Simulation summary

crystal	case	theory	remark	result
V_N near the Al2O3/Al0.25Ga0.75N(0001) interface	Al2O3/Al0.25Ga0.75N(0001) (Ga face) interface 1, site in the Al0.25Ga0.75N 1.5 Å from the interface, 1 Al + 3 Ga neighbours	TASK	one site in one model; the defect moves or rebonds away from this site; not converged with the cell's size; the same calculation in HSE06 missed its lab check	energy of the +3/+1 transition level relative to the valence-band edge of Al0.25Ga0.75N 1.16 eV
threefold-coordinated Ga atom with one dangling bond and three N neighbours, near the interface between SiO2 and the polar faces of Al0.25Ga0.75N	site in Al0.25Ga0.75N, distance to interface 1 = 0.6 Å, Al0.25Ga0.75N(0001) metal face next to SiO2	r2SCAN meta-GGA	one site in one model; the same calculation in HSE06 failed its lab check on Si and SiC	energy of the +1/0 transition level relative to the valence-band edge of Al0.25Ga0.75N 2.38 eV
N vacancy near the interface of Si3N4 on the polar faces of Al0.25Ga0.75N	1.4 Å into amorphous Si3N4 from interface 2 (N face, (000-1), of Al0.25Ga0.75N), site bonded to 3 Si	HSE06 hybrid DFT	one site in one model; a metastable level; not converged with the cell's size; this method missed its lab check	energy of the 0/-1 transition level relative to the valence-band edge of Al0.25Ga0.75N 2.41 eV; Ec − E(0/-1), Al0.25Ga0.75N 1.31 eV; thermodynamic transition level ε(0/-1) relative to the valence band maximum of amorphous Si3N4 1.86 eV; (0/-1) charge transition level below the CBM of amorphous Si3N4 2.58 eV
N-vacancy defect near the interface of pseudomorphically strained Al0.25Ga0.75N on GaN(0001)	GaN (0001) Ga-face against Al0.25Ga0.75N, interface 1, 6.0 Å into Al0.25Ga0.75N, site bonded to 1 Al + 3 Ga	HSE06 hybrid DFT	one site in one model; one charge is only metastable; this method missed its lab check	energy of the 0/-1 transition level relative to the valence-band edge of Al0.25Ga0.75N 3.58 eV; Ec − E(0/-1), Al0.25Ga0.75N 0.14 eV